DFT results

titanium monosilicide (space group Fm3̄m, No. 225), (110) facet, 8.9 Å film by GGA-PBEsol → E_vac − EF 4.49 eV
NaYZnN2 (space group I4mm) by GGA-PBE → bulk modulus B0 83 GPa